| Crystal | Space group | System | Method | Remark | Result |
|---|---|---|---|---|---|
| the gas-phase reaction WI3 → WI2 + I | - | - | PBE0-D3(BJ) | not checked against measurements | reaction enthalpy at 298 K 293.1 kJ/mol; reaction entropy at 298 K and 1 bar 139 J/(mol K) |
| Ba-doped tetragonal (P42/nmc) HfO₂ with Ba on 3.12% of cation sites and compensating vacancies on 1.56% of O sites | - | film constrained in plane to the (001) net of the polar phase, biaxially strained by -2%, own lowest-energy orientation, alloy modeled by one Hf₃₁BaO₆₃ SQS | HSE06 on r2SCAN+rVV10 geometries | not checked against measurements; the tetragonal cell is distorted, and is tetragonal only on average | highest filled level relative to the polar Pca21 film's (aligned at the anions) 0.01 eV; lowest empty level relative to the polar Pca21 film's (aligned at the anions) 0.16 eV |
| 4H-carborundum | - | vacancy-As pair (Vac_Si–As_Si), 4H polytype, charge -2, spin 1/2, on the quasi-cubic site of Si and the quasi-cubic site of Si, about C1 symmetry, nucleus: Si with 4 C at 1.83 to 1.91 Å, 1.83 Å from the atom with the most spin | DFT-HSE06 | - | net spin on the atom (in its Voronoi cell) 0.006 electrons; net s spin on the atom (in its PAW sphere) -0.004 electrons; net p spin on the atom (in its PAW sphere) -0.008 electrons; net d spin on the atom (in its PAW sphere) 0.010 electrons |
| LaCl₃ bulk | P63/m | etch reaction LaCl3(s) + 3 CH4(g) → La(CH3)3(g) + 3 HCl(g) | ωB97M-V//r2SCAN+rVV10 | only r2SCAN+rVV10 has a lab check's verdict | overall reaction energy per atom removed 12.16 eV |
| the reaction CH3CCHN(CH3)CH3* → CH3CCN(CH3)CH3* + H* on Al/Ni-terminated NiAl(110) | - | - | rev-vdW-DF2 | this method missed its lab check | activation barrier from the adsorbed reactant 0.69 eV |
| the aqueous cleavage of the Si-N bond of Si(OH)3-NH2 (a cluster model of silicon nitride) by acid hydrolysis with H3O⁺ | - | 1 further explicit water, etchant at 1 mol/L, associative path | ωB97M-V/C-PCM//B3LYP-D4 | this method missed its lab check; with so few waters the separated reactants lie too high, so the etchant seems too reactive; ωB97M-V's Si-N barriers are far below those from measured etch rates | Gibbs energy barrier at 25 °C (largest rise from the reactants or any minimum reached first) 44.7 kJ/mol; log10 of the Eyring rate per bond in s⁻¹ (25 °C, 1 mol/L of etchant) 5.0 |
| a-InGaO (In:Ga = 1:5) | - | O atom (neighbours Ga at 1.87 Å (which has 4 O), Ga at 1.90 Å (5 O), Ga at 1.93 Å (4 O); 2.35 Å from the defect) at interstitial H (charge -1; as H on metal; nearest metals Ga at 1.7 Å, Ga at 1.8 Å, Ga at 2.3 Å, Ga at 2.8 Å and In at 3.3 Å) | LAK ΔSCF on r2SCAN geometries | not checked against measurements; a learned potential made the glass; usually not the lowest form at this charge; without the cell's charged background, about 0.2 eV higher per unit of positive charge | core-level O 1s binding-energy shift (relative to its element's mean in the defect-free film) -0.13 eV |
| electron-induced heterolytic dissociation MoBr₂(CO)₄ → MoBr₂(CO)₃⁻ + CO⁺ in the gas phase | - | - | B2GP-PLYP-D3(BJ)//ωB97X-D3(BJ) | not checked against measurements | thermochemical threshold energy at 0 K 11.67 eV |
| wurtzite GaN alloyed with Sb at 16.7% of the cation sites | - | fully relaxed, single Ga₄₀Sb₈N₄₈ SQS | DFT-r2SCAN | the same calculation in r2SCAN+rVV10 missed its lab check; the gap is narrow, which makes responses unsure | optical permittivity perpendicular to c 8.07; optical permittivity along c 8.97 |
| amorphous oxide with a metal composition of In:Ga:Zn = 2:2:1 | - | O atom (bonded to 2 Ga and 1 Zn; 2.92 Å from the defect) at interstitial H (charge +1; as a hydroxyl; nearest metals In at 2.6 Å, Ga at 2.6 Å, In at 2.7 Å, Ga at 2.7 Å and Ga at 3.0 Å) | DFT-r2SCAN | not checked against measurements; a learned potential made the glass; without the cell's charged background, about 0.2 eV higher per unit of positive charge; with the core hole its sign may differ | initial-state O 1s binding-energy shift (relative to its element's mean in the defect-free film) 0.63 eV; initial-state O 1s binding-energy shift (relative to the same atom without the defect) 0.24 eV |
| surface reaction SiH₂F₂_ads → SiHF₂_ads + H_ads on CoSi(100), Co/Si termination | - | - | harmonic transition-state theory on rev-vdW-DF2 | this method missed its lab check on barriers; it probably has a faster way to split | log10 of the forward rate constant in s⁻¹ (200 °C) 11.1; log10 of the forward rate constant in s⁻¹ (300 °C) 11.4; log10 of the forward rate constant in s⁻¹ (400 °C) 11.7; log10 of the backward rate constant in s⁻¹ (300 °C, per site at unit coverages) 10.1; log10 of the reaction probability per collision from the gas (300 °C) 0.0 |
| the asymmetric 33.6° grain boundary (-2 -13 5)/(-3 -3 2) (Σ33) in fcc Cu | - | - | r2SCAN + Landauer transport | this method missed its lab check | specific resistance 0.206 fΩ m²; mean electron reflection probability (incident from the (-2 -13 5) grain) 19.9 %; mean electron reflection probability (incident from the (-3 -3 2) grain) 17.8 %; Landauer conductance per area 0.9168 ×10¹⁵ S/m² |
| amorphous oxide with a metal composition of In:Ga:Zn = 10:1:1 | - | O atom (bonded to 3 In; 2.88 Å from the defect) at an O vacancy holding one H (charge -1; as H on metal; the missing O was bonded to 3 In; nearest metals In at 2.1 Å, In at 2.1 Å, In at 3.1 Å, In at 3.6 Å and Ga at 3.7 Å) | LAK on r2SCAN geometries | such values missed their lab check; a learned potential made the glass; it may ionize in a larger cell; metals trap two of the electrons, and in HSE06 such forms are almost never as stable as charge +1; includes a lasting rearrangement of the glass | quadrupole coupling C_Q of ¹⁷O 5.66 MHz |
| acac loss from adsorbed Rh(C₂H₄)₂(acac), giving Rh(C₂H₄)₂* + acac*, on Rh(111) | - | acac: acetylacetonate | r2SCAN+rVV10//rev-vdW-DF2 | this method puts whole depositions too far uphill; the slab's lower magnetic state isn't used | reaction energy (each species adsorbed separately) 0.02 eV |
| isolated system of one neutral silicon atom and one neutral tungsten atom | - | lowest-lying state found, measured from the free-atom dissociation limit | scalar-relativistic MP2 | not checked against measurements; lacks spin-orbit coupling, which matters here; less sure, as one determinant describes the pair poorly | interaction energy (1.2 Å apart) 47.21 eV |
| isolated system of one neutral phosphorus atom and one neutral cadmium atom | - | lowest-lying state found, measured from the free-atom dissociation limit | scalar-relativistic MP2 | not checked against measurements | interaction energy (0.7 Å apart) 475.4 eV; interaction energy (0.8 Å apart) 290.0 eV; interaction energy (0.9 Å apart) 176.3 eV; interaction energy (1 Å apart) 109.6 eV; interaction energy (1.1 Å apart) 69.76 eV; interaction energy (1.2 Å apart) 45.48 eV |
| a-InGaO (In:Ga = 1:1) | - | In atom (bonded to 5 O and 1 H; to 6 O without the defect; 2.02 Å from the defect) at an O vacancy holding two H (charge 0; as two H on metals; the missing O was bonded to 1 In and 2 Ga; nearest metals Ga at 1.9 Å, Ga at 2.0 Å, In at 2.2 Å, In at 3.5 Å and Ga at 3.7 Å) | LAK on r2SCAN geometries | such values missed their lab check, which had only other elements; a learned potential made the glass | quadrupole coupling C_Q of ¹¹⁵In 209 MHz |
| amorphous Al2O3 | - | reaction Al-O + CH3OH → Al-OCH3 + H-O of one molecule with one Al-O bond, at one 1.81 Å bond picked as typical, with the attacked Al bonded to 4 O, and the leaving O to 4 Al at angles of 105°, 106° and 109° to the bond | r2SCAN on r2SCAN+rVV10 geometries | not checked against measurements; a learned potential made the glass; other bonds change too; the search is unsure in glasses with a metal; includes a lasting rearrangement of the glass | energy of the molecule beside the bond before it reacts (relative to the free gas and the empty glass) 4.13 eV |
| Si–N scission reaction between F⁻ and a water-solvated silicon nitride cluster (Si(NH₂)₃-NH₂) | - | 3 additional explicit H₂O, etchant at 1 mol L⁻¹, associative reaction path | ωB97M-V/C-PCM//B3LYP-D4 | this method missed its lab check; ωB97M-V's Si-N barriers are far below those from measured etch rates | Gibbs energy barrier at 25 °C (largest rise from the reactants or any minimum reached first) 76.2 kJ/mol; log10 of the Eyring rate per bond in s⁻¹ (25 °C, 1 mol/L of etchant) -0.6 |
| exchange reaction TaCl₅(g) + SiH₂Cl₂(g) → TaHCl₄(g) + SiHCl₃(g) | - | - | ωB97M-V//ωB97X-D3(BJ) | not checked against measurements | activation enthalpy at 298 K (from separated reactants, singlet path) 66.3 kJ/mol |
| amorphous InGaZnO4 (cooled at 270 K/ps) | - | Ga atom (bonded to 5 O; 3.48 Å from the defect) at interstitial H (charge -1; as a hydroxyl; nearest metals Ga at 2.5 Å, Zn at 2.6 Å, Zn at 2.7 Å, In at 2.7 Å and Zn at 2.8 Å) | DFT-r2SCAN | not checked against measurements; a learned potential made the glass; it may ionize in a larger cell; metals trap two of the electrons, and in HSE06 such forms are almost never as stable as charge +1; includes a lasting rearrangement of the glass; without the cell's charged background, about 0.2 eV higher per unit of positive charge; with the core hole its sign may differ | initial-state Ga 1s binding-energy shift (relative to its element's mean in the defect-free film) -0.01 eV; initial-state Ga 1s binding-energy shift (relative to the same atom without the defect) 0.10 eV |
| gaseous In(tBu)2⁻ | - | anion of: bis(tert-butyl)indium | ωB97M-V//ωB97X-D3(BJ) | - | ground-state spin multiplicity 1 |
| Ru | P63/mmc | solute Cu on the (0001) surface, unreconstructed, with the B step (close-packed, with a triangular microfacet), on the vicinal (01-19) surface with terraces 10.5 Å wide on average, between A and B steps in turn, one Cu per 8.1 Å of step, with Cu in place of a top-layer Ru atom in the terrace's middle | DFT-PBEsol | - | height above the unrelaxed terrace 0.02 Å; shortest Cu-Ru distance 2.64 Å |
| H at an interstitial site in amorphous In-Ga-Zn oxide (In:Ga:Zn = 5:1:6 at. ratio) | - | simulation cell of 162 atoms, sample ID 4 | HISS | a learned potential made the glass; not checked against measurements | transition level below conduction band (+1/-1, between each charge's most stable site, counting only the hydride at -1) -0.68 eV; transition level below conduction band (+1/-1, between each charge's most stable site) -0.44 eV |
| diamond-structure Si (Fd-3m) in which Sb replaces 1.85% of the atoms (N_Sb = 9.2×10²⁰ cm⁻³) | - | periodic arrangement of neutral dopant atoms, cell size and shape as in the undoped r2SCAN bulk | DFT-r2SCAN | not checked against measurements | change from spin-orbit coupling in the Fermi level's depth in the band (undoped host with as many electrons in rigid bands) 0.000 eV |
| the reaction SiBr2Cl* → SiBr2* + Cl* on Si-terminated NbSi2(10-12) | - | - | optB88-vdW//rev-vdW-DF2 | the same calculation in rev-vdW-DF2 missed its lab check | activation barrier from the adsorbed reactant 0.22 eV |
| anatase modification of TiO₂ | - | (001) thin film, +2% in-plane biaxial strain, I41/amd, ideal anatase cell setting with a ≤ b | DFT-PBEsol | not checked against measurements | lattice constant a 3.845 Å; lattice constant b 3.845 Å; lattice constant c 9.288 Å; volume per formula unit 34.33 Å³ |
| α-quartz silicon dioxide | - | vacancy-Sn pair (Vac_O–Sn_Si), charge +2, atom: O with 1 Si at 1.63 Å and 1 Sn at 1.93 Å, 1.9 Å from the defect | PBEsol ΔSCF on r2SCAN geometries | such values missed their lab check; an unsure alignment | core-level O 1s binding-energy shift (relative to the perfect crystal) 1.01 eV |
| an isolated pair of neutral Ar and K atoms | - | lowest electronic state found, positive if the K end is positive | scalar-relativistic r2SCAN | - | dipole moment (0.15 Å apart) -0.21 D; dipole moment (0.2 Å apart) -0.58 D; dipole moment (0.25 Å apart) 0.32 D; dipole moment (0.3 Å apart) 0.13 D; dipole moment (0.35 Å apart) -0.48 D; dipole moment (0.4 Å apart) 2.06 D |
| the gas-phase dissociative electron attachment e⁻ + pyrrolidine → C4H8N (SMILES [CH]1CCCN1) + H⁻ | - | - | CCSD(T)//ωB97X-D3(BJ) | not checked against measurements | thermochemical threshold energy at 0 K 3.12 eV |
| isolated system of one neutral cesium atom and one neutral mercury atom | - | energy: CM frame, scattering: classical, potential: repulsive part, state: lowest found | scalar-relativistic CCSD(T) | not checked against measurements | momentum-transfer cross section (at 100 eV) 6.18 Å²; momentum-transfer cross section (at 300 eV) 4.02 Å²; momentum-transfer cross section (at 1000 eV) 2.35 Å²; momentum-transfer cross section (at 3000 eV) 1.31 Å² |
| isolated system of one neutral bromine atom and one neutral tellurium atom | - | lowest-lying state found, unrestricted orbitals | scalar-relativistic LDA | unlike r2SCAN's | net number of unpaired spins (0.7 Å apart) 1 |